Computed values

RPA@r2SCAN predicts that BeHF (I212121) has a formation energy referenced to the I-42d phases of BeH2 and BeF2 of 53.13 meV per atom.